DFT results

* rhombohedral Cl3HgSr (#161): PBEsol E_form -1.56 eV/atom
* cubic CaO24Sn8Sr7 (#221): MACE-MPA-0 (machine-learned potential) E_form -2.33 eV/atom
* orthorhombic CrSiTm (#62): PBE E_form -0.39 eV/atom
* rhombohedral Ag2BaGa (#166): PET-OMat-S (machine-learned potential) E_form -0.26 eV/atom
* trigonal CdGa2GeO6 (#164): PBE+D3(BJ) E_form -1.51 eV/atom
* rhombohedral Al2InO6Sc (#146): SevenNet-l3i5+D3(BJ) (machine-learned potential) E_form -2.82 eV/atom
* rhombohedral Co3Ru2Si10 (#166): PET-OMat-S (machine-learned potential) E_form -0.38 eV/atom
* monoclinic NbS5Ta (#6): LDA (remark: doubtful: it includes the strain energy of another functional's geometry) E_form -0.74 eV/atom
* TaWN2 (Imm2): PBEsol E_form -0.85 eV/atom
* Ge2V2Te5 (P-3m1): rVV10 E_form -0.08 eV/atom
* tetragonal S2SnZn (#123): LDA E_form -0.13 eV/atom
* orthorhombic copper monoselenide: TPSS (remark: doubtful: it includes the strain energy of another functional's geometry) E_form -0.04 eV/atom; vs experiment: formation enthalpy -36.8 kJ/mol (β, 298 K)
* Al2NP (P3m1): LDA E_form -0.92 eV/atom
* monoclinic Ge3HfN8SiSn (#6): optB88-vdW E_form -0.44 eV/atom
* hexagonal Au2Ba (#191): PBE+D3(BJ) E_form -0.68 eV/atom
* tetragonal Al4CuIr (#97): LDA (remark: doubtful: it includes the strain energy of another functional's geometry) E_form -0.45 eV/atom
* MgZnSe2 (P3m1): SevenNet-l3i5 (machine-learned potential) E_form -0.97 eV/atom
* orthorhombic Mo2TaTi (#47): LAK (remark: doubtful: it includes the strain energy of another functional's geometry) E_form 0.02 eV/atom
* In2PSb (P-4m2): PBEsol E_form -0.09 eV/atom
* trigonal S2SeZn3 (#156), ordered P3m1 structure with 17% unlike-atom pairs: PET-OMat-S (machine-learned potential) E_form -0.77 eV/atom
* Ni3PdIn2 (I4mm): SevenNet-0 (machine-learned potential) E_form -0.12 eV/atom
* hexagonal K2N2TeZn3 (#191): LDA E_form -0.28 eV/atom
* triclinic AsLiMnO5 (#2): PBE+U E_form -1.88 eV/atom
* L12 Ni3Fe (Pm-3m): PW91 E_form -0.09 eV/atom
* cubic Ag3Pt (#221): WC E_form 0.01 eV/atom
* VWMo2Si8 (I-4m2): PBEsol E_form -0.55 eV/atom
* trigonal MoN2W (#156): PBE E_form -0.30 eV/atom
* K2NaBiF6 (P4/mmm): PBEsol E_form -2.56 eV/atom
* rhombohedral C2CuGaO6 (#148): PBE E_form -1.26 eV/atom
* Ga8Se5S3 (P3m1): SevenNet-0+D3(BJ) (machine-learned potential) E_form -0.62 eV/atom
* trigonal Co3MgO4 (#156): RPBE (remark: doubtful: it includes the strain energy of another functional's geometry) E_form -1.04 eV/atom
* Li3AgAuH5 (Imm2): SevenNet-0 (machine-learned potential) (remark: doubtful: it includes the strain energy of another functional's geometry) E_form -0.13 eV/atom